{"formula": "MoFe3Si2", "sg": "P4/mmm", "case": "+0.8% uniaxial strain along [001]", "xc": "HISS", "lowest optical phonon at the zone centre (negative if imaginary) [cm⁻¹]": 145.3}
{"formula": "VTa2W3", "sg": "P4/mmm", "xc": "LDA (VWN)", "calculated band gap [eV]": 0.0}
{"formula": "ZrMoSe4", "sg": "Pmmn", "case": "on the lattice of ZrMoS4", "xc": "r2SCAN meta-GGA", "density of states within about 0.4 eV of the Fermi level [states/eV per atom]": 0.503}
{"formula": "Na3PSe3S", "sg": "R3m", "xc": "PBEsol+SOC", "hole mass (harmonic mean over directions) [m_e]": 0.752}
{"formula": "Fe3Ir4Ga", "sg": "P4/mmm", "xc": "SevenNet-0 (machine-learned potential)", "remark": "doubtful: it relaxed to a cell whose proportions differ from the given one's by over 8%", "elastic constant C11 [GPa]": 384.3, "elastic constant C12 [GPa]": 143.4, "elastic constant C13 [GPa]": 205.5, "elastic constant C33 [GPa]": 301.2, "elastic constant C44 [GPa]": 86.46}
{"formula": "BiNbO4", "sg": "Cmc21", "case": "+1.5% uniaxial strain along [010]", "xc": "r2SCAN meta-GGA", "energy relative to the unstrained cell [meV/atom]": 1.056, "uniaxial stress, positive in tension [GPa]": 1.594}
{"formula": "TiNbRu3Ga", "sg": "Amm2", "case": "-1.5% uniaxial strain along [001]", "xc": "GGA-PBEsol", "lowest optical phonon at the zone centre (negative if imaginary) [cm⁻¹]": 127.9}
{"formula": "TaNb2Co6Cu3", "sg": "Immm", "xc": "GGA-PBEsol", "density [g/cm³]": 10.48, "mean distance to the nearest neighbour [Å]": 2.498, "lattice constant a [Å]": 4.076, "lattice constant b [Å]": 5.794, "lattice constant c [Å]": 12.22, "mean distance from Nb to its 8 nearest neighbours [Å]": 2.500}
{"formula": "BaAgP", "sg": "P6_3/mmc", "xc": "PBE0", "calculated band gap [eV]": 1.4}
{"formula": "WZnAl2", "sg": "I-4m2", "xc": "HISS", "remark": "without LO-TO splitting", "highest zone-center phonon frequency [cm-1]": 369}
{"formula": "Ca2Ag3La", "sg": "P4/mmm", "xc": "HSE06 hybrid DFT", "calculated band gap [eV]": 0.0}
{"formula": "AlB2-type NbB2", "xc": "r2SCAN meta-GGA", "volume [Å³/atom]": 9}
{"formula": "V7Cr", "sg": "I4/mmm", "case": "-1.5% biaxial strain in the (001) plane", "xc": "PET-MAD-S 1.6 (machine-learned potential)", "volume [Å³/atom]": 13}
{"formula": "Au3Sn", "sg": "Pmmn", "xc": "HSE06 hybrid DFT", "volume [Å³/atom]": 19}
{"formula": "Nb3VFe4Sb4", "sg": "P-43m", "xc": "GGA-PBEsol", "hole mass (harmonic mean over directions) [m_e]": 0.948, "shear modulus (Hill average) [GPa]": 78.42, "Young's modulus (Hill average) [GPa]": 205.6, "highest zone-centre vibration of the computed cell [cm⁻¹]": 334.8, "energy of mixing from NbFeSb and VFeSb in the F-43m structure [meV/atom]": 10.19, "Poisson's ratio (Hill average)": 0.311}
{"formula": "NaInGeO4", "sg": "I-4", "xc": "r2SCAN meta-GGA", "calculated smallest direct gap [eV]": 3.169}